Formula	Case	Functional	Remark	kt² [%]
w-Al₀.₇₅Sc₀.₂₅N:La with La at 12.5% of cation sites	no applied stress, one SQS realization with cell contents Al₃₀Sc₁₂La₆N₄₈	LDA	the same calculation in r2SCAN+rVV10 missed its lab check	17.0
wurtzite Al₀.₆₇Sc₀.₃₃N co-doped with Zn (8.33% of cation sites) and Hf (8.33% of cation sites)	no applied stress, one SQS realization with cell contents Al₂₄Sc₁₆Hf₄Zn₄N₄₈	PBEsol	the same calculation in r2SCAN+rVV10 missed its lab check; functionals disagree widely	38.9
w-Al₀.₇₅Sc₀.₂₅N:B with B at 8.33% of cation sites	(0001) thin film under 0% biaxial strain, one quasirandom Al₃₂Sc₁₂B₄N₄₈ supercell	r2SCAN	the same calculation in r2SCAN+rVV10 missed its lab check	14.8
wurtzite AlN with 4.17% Si on the cation sublattice and 4.17% C on the anion sublattice	no applied stress, one SQS realization with cell contents Al₄₆Si₂C₂N₄₆	HSE06	the same calculation in r2SCAN+rVV10 missed its lab check	7.0
wurtzite ZnO with Be on 8.33% of the cation sites	(0001) film at -3% biaxial strain, one quasi-random Zn44Be4O48 cell	r2SCAN+rVV10	not checked against measurements	3.6
w-AlN:Er with Er at 16.7% of cation sites	no applied stress, one SQS realization with cell contents Al₄₀Er₈N₄₈	r2SCAN+rVV10	this method missed its lab check	10.1
wurtzite GaN co-doped with Mg (16.7% of cation sites) and Ti (16.7% of cation sites)	(0001) thin film under -2% biaxial strain, one quasirandom Ga₃₂Mg₈Ti₈N₄₈ supercell	LDA	not checked against measurements	1.7
wurtzite Al₀.₇₅Sc₀.₂₅N:Be (6.25% of cation sites) with compensating N vacancies (2.08% of N sites)	no applied stress, one SQS realization with cell contents Al₃₃Sc₁₂Be₃N₄₇	LDA	the same calculation in r2SCAN+rVV10 missed its lab check	17.6
w-AlN with 16.7% La on the cation sublattice, ordered as complete columns parallel to c	variable-cell relaxation to zero stress, Al₄₀La₈N₄₈ supercell	r2SCAN	the same calculation in r2SCAN+rVV10 missed its lab check	1.9
wurtzite AlN with Ca on 16.7% of the cation sites and Si on 16.7% of the cation sites	(0001) film at -1% biaxial strain, one quasi-random Al32Ca8Si8N48 cell	r2SCAN	the same calculation in r2SCAN+rVV10 missed its lab check; functionals disagree widely	1.0
wurtzite GaN co-doped with Be (8.33% of cation sites) and Sn (8.33% of cation sites)	no applied stress, one SQS realization with cell contents Ga₄₀Be₄Sn₄N₄₈	r2SCAN	not checked against measurements	1.4
wurtzite GaN co-doped with Mg (8.33% of cation sites) and Hf (8.33% of cation sites)	(0001) thin film under +2% biaxial strain, one quasirandom Ga₄₀Mg₄Hf₄N₄₈ supercell	LDA	not checked against measurements	7.5
w-GaN:Y with Y at 33.3% of cation sites	no applied stress, one SQS realization with cell contents Ga₃₂Y₁₆N₄₈	r2SCAN	not checked against measurements	10.2
wurtzite Al0.67Sc0.33N with Mg on 2.08% of the cation sites and Hf on 2.08% of the cation sites	stress-free, one quasi-random Al30Sc16HfMgN48 cell	LDA	the same calculation in r2SCAN+rVV10 missed its lab check	28.8
w-AlN:Nd with Nd at 4.17% of cation sites	no applied stress, one SQS realization with cell contents Al₄₆Nd₂N₄₈	LDA	the same calculation in r2SCAN+rVV10 missed its lab check	8.1
wurtzite AlN co-doped with Ca (4.17% of cation sites) and Ge (4.17% of cation sites)	no applied stress, one SQS realization with cell contents Al₄₄Ca₂Ge₂N₄₈	PBEsol	the same calculation in r2SCAN+rVV10 missed its lab check	7.4